Simulation summary

[PBEsol] Hf3Sb2S3 (P-62m), (10-10) surface, 12.5 Å film: surface formation energy = 1.26 J m⁻²
[SevenNet-0 (machine-learned potential)] Au2Ni3(10-11) (R-3m, rhombohedral), 4.7 Å film: surface formation energy = 1.16 J m⁻²
[PBEsol+D3(BJ)] AlBN2(11-20) (P3m1, trigonal), 7.1 Å film (remark: doubtful: it includes the strain energy of another functional's geometry): surface formation energy = 1.61 J m⁻²
[RPBE] NiCo2Fe3(0 1 0) (Cmmm, orthorhombic), 5.8 Å film (remark: doubtful: it includes the strain energy of another functional's geometry): surface formation energy = 2.43 J m⁻²
[PBEsol] ordered Cd0.5Zn0.5S0.5Se0.5(11-20) (R3m, rhombohedral), 12.0 Å film: surface formation energy = 0.27 J m⁻²
[PET-OMat-S (machine-learned potential)] ordered InP0.8As0.2(11-20) (R3m, rhombohedral), 6.4 Å film: surface formation energy = 0.58 J m⁻²
[PBEsol] ordered Na0.5Li0.5SbSe2(0 1 0) (Cm, monoclinic), 5.7 Å film: surface formation energy = 0.16 J m⁻²
[PET-OMat-S (machine-learned potential)] ScAlN2 (P3m1), (11-20) surface, 6.7 Å film: surface formation energy = 1.40 J m⁻²
[SevenNet-l3i5 (machine-learned potential)] TlCsI2(10-10) (P-3m1, trigonal), 13.5 Å film: surface formation energy = 0.07 J m⁻²
[LDA] ordered Ta0.5Nb0.5Ru(1 1 0) (P4/mmm, tetragonal), 6.4 Å film (remark: doubtful: it includes the strain energy of another functional's geometry): surface formation energy = 2.93 J m⁻²
[LDA] Al3InSc2N6(10-10) (P31m, trigonal), 9.8 Å film (remark: doubtful: it includes the strain energy of another functional's geometry): surface formation energy = 1.64 J m⁻²
[PBE] hafnium germanate(1 0 0) (Cmmm, orthorhombic), 16.5 Å film: surface formation energy = 0.83 J m⁻²